Simulation summary

CS14 in R-3m, at 0.5 GPa
functional: HSE06+D3
remark: without LO-TO splitting
ω<sub>max</sub>(Γ): 1567 cm^-1

Br6 Cu1 Ru1 in C2/m
functional: LDA
electronic density of states near the Fermi level (within about 0.2 eV): 0.994 states/eV per atom
spin polarization near the Fermi level: -15.95 %
maximum local spin moment: 0.752 Bohr magnetons